First-principles data

Task: estimate the PBEsol result for a neutral Cs vacancy in CsK3Au2Sb2 (Pm) (32-atom cell) (remark: doubtful: the moment doesn't fit the electron count, so bands are partly filled on this k-mesh).
Answer: net spin magnetic moment per cell 0.791 μ_B and highest spin moment of any atom 0.059 μ_B